Simulation summary

With BLYP, we obtain for RuCoCu2Al6 in P3m1 (remark: doubtful: it includes the strain energy of another functional's geometry) a formation energy of -0.47 eV per atom.
With DFT (PBEsol), we obtain for LiNaPb2S3 in Cm a formation energy of -0.79 eV per atom.
Calculations on BrCl5Cs2Ni in I4mm with DFT (PBEsol) yield a formation energy of -1.23 eV per atom.
Calculations on ordered Cs0.2K0.8H in C2/m with r²SCAN+SOC yield a formation energy of -0.27 eV per atom.
With DFT (PBEsol), we obtain for AsLiSn in R-3m a formation energy of -0.38 eV per atom.
Calculations on Ca3MgS4 in Cmmm with DFT (PBEsol) yield a formation energy of -2.00 eV per atom.
Calculations on Fe4Ge2Zr in P42/mnm with DFT (PBEsol) yield a formation energy of -0.38 eV per atom.
Calculations on GeTe2Y3 in Immm with DFT (PBEsol) yield a formation energy of -1.34 eV per atom.
Calculations on Y2ZnGa3 in P3m1 with WC (remark: doubtful: it includes the strain energy of another functional's geometry) yield a formation energy of -0.65 eV per atom.
With r2SCAN meta-GGA, we obtain for TiCu2Ge in P4/mmm a formation energy of -0.25 eV per atom.
Calculations on Y2Pt3Al in P63/mmc with GAM (remark: doubtful: it includes the strain energy of another functional's geometry) yield a formation energy of -0.89 eV per atom.
Calculations on Pb6SSe4Sn2Te3 in Cm with DFT-LDA (remark: doubtful: it includes the strain energy of another functional's geometry) yield a formation energy of -0.48 eV per atom.
With DFT (PBEsol), we obtain for TlSe-type thallium indium telluride a formation energy of -0.32 eV per atom.
With DFT (PBEsol), we obtain for Al5AsTe3Se in Imm2 a formation energy of -0.27 eV per atom.
Calculations on Hf4Fe in I4/m with r2SCAN meta-GGA yield a formation energy of 0.00 eV per atom.
With MS-B86bl, we obtain for strontium molybdate(VI) in P21/c (remark: doubtful: it includes the strain energy of another functional's geometry) a formation energy of -2.42 eV per atom. When SrMoO4 (I41/a) is measured, the formation enthalpy is -370 kcal/mol (298 K).
With PET-MAD-S 1.6 (machine-learned potential), we obtain for Ir2Rh in I41/amd a formation energy of -0.01 eV per atom.
With SOGGA, we obtain for CdIrSn2 in Cmcm a formation energy of -0.22 eV per atom.
With SevenNet-l3i5 (machine-learned potential), we obtain for Sr3Ni in P6322 a formation energy of 0.00 eV per atom.
With r²SCAN+D3(BJ)-ATM, we obtain for Ca2O3Zn in Immm a formation energy of -2.66 eV per atom.
With DFT (PBEsol), we obtain for anatase TiO2 in I41/amd a formation energy of -3.16 eV per atom. In the lab, it shows a formation enthalpy of -939.7 kJ/mol, or -3.246 eV/atom (anatase, 298 K).
With HSE06 hybrid DFT, we obtain for InO4Ru in P2/c (remark: not the ground state) a formation energy of -1.17 eV per atom.
With DFT-LDA, we obtain for AsAuS in Pca21 (remark: doubtful: it includes the strain energy of another functional's geometry) a formation energy of -0.03 eV per atom.
Calculations on PdPt2Se2Te4 in Cm with PET-OMat-S (machine-learned potential) (remark: doubtful: it includes the strain energy of another functional's geometry) yield a formation energy of -0.37 eV per atom.